First-principles data

r2SCAN-D4//PBE0-D3(BJ) run on gas-phase reaction PH2(vinyl) → PH2 + vinyl (remark: not checked against measurements) finished: bond dissociation enthalpy at 298 K = 312.5 kJ/mol
ωB97M-V//PBE0-D3(BJ) run on gas-phase reaction Ru(C2Me2)(CO)4 → Ru(C2Me2)(CO)3 + CO, C2Me2: 2-butyne (remark: this method missed its lab check) finished: bond dissociation enthalpy at 298 K = 87.1 kJ/mol, Gibbs energy of reaction at 298 K and 1 bar = 39 kJ/mol, Gibbs energy of reaction at 500 K and 1 bar = 7 kJ/mol, Gibbs energy of reaction at 700 K and 1 bar = -24 kJ/mol
PBE0-D3(BJ) run on gas-phase reaction TiH(OMe)3 → TiH(OMe)2 + OMe (remark: not checked against measurements) finished: bond dissociation enthalpy at 298 K = 403.9 kJ/mol, reaction entropy at 298 K and 1 bar = 174 J/(mol K)
PBE0-D3(BJ) run on the gas-phase reaction Ti(vinyl)Cl3 → TiCl3 + vinyl (remark: not checked against measurements) finished: bond dissociation enthalpy at 298 K = 240.1 kJ/mol, reaction entropy at 298 K and 1 bar = 165 J/(mol K)
PBE0-D3(BJ) run on gas-phase reaction SiF2Cl2 → SiF2Cl + Cl finished: bond dissociation enthalpy at 298 K = 468.2 kJ/mol, reaction entropy at 298 K and 1 bar = 147 J/(mol K)
ωB97M(2)//PBE0-D3(BJ) run on gas-phase reaction W(PF3)4 → W(PF3)3 + PF3 (remark: this method missed its lab check) finished: bond dissociation enthalpy at 298 K = 176.6 kJ/mol
ωB97M(2)//PBE0-D3(BJ) run on gas-phase reaction Ti(NMe2)3(OiPr) → Ti(NMe2)3 + OiPr (remark: not checked against measurements) finished: bond dissociation enthalpy at 298 K = 457.9 kJ/mol
ωB97M(2)//PBE0-D3(BJ) run on gas-phase reaction GaH3(NH2Me) → GaH3 + MeNH2 (remark: this method missed its lab check) finished: bond dissociation enthalpy at 298 K = 99.6 kJ/mol
r2SCAN-D4//PBE0-D3(BJ) run on gas-phase reaction PdBr2 → PdBr + Br (remark: not checked against measurements; a ground state's spin is unsure) finished: bond dissociation enthalpy at 298 K = 213.9 kJ/mol
PBE0-D3(BJ) run on gas-phase reaction Sr(triaz)2 → Sr(triaz) + triaz, triaz: 1,3-diisopropyltriazenido (remark: not checked against measurements) finished: bond dissociation enthalpy at 298 K = 378.9 kJ/mol, reaction entropy at 298 K and 1 bar = 196 J/(mol K)
ωB97M-V//PBE0-D3(BJ) run on gas-phase reaction AlH2(SiMe3) → AlH2 + SiMe3 (remark: not checked against measurements) finished: bond dissociation enthalpy at 298 K = 291.8 kJ/mol, Gibbs energy of reaction at 298 K and 1 bar = 249 kJ/mol, Gibbs energy of reaction at 500 K and 1 bar = 219 kJ/mol, Gibbs energy of reaction at 700 K and 1 bar = 190 kJ/mol
ωB97M-V//PBE0-D3(BJ) run on the gas-phase reaction Mo(PF3)3 → Mo(PF3)2 + PF3 (remark: this method missed its lab check; a ground state's spin is unsure) finished: bond dissociation enthalpy at 298 K = 243.4 kJ/mol, Gibbs energy of reaction at 298 K and 1 bar = 181 kJ/mol, Gibbs energy of reaction at 500 K and 1 bar = 136 kJ/mol, Gibbs energy of reaction at 700 K and 1 bar = 92 kJ/mol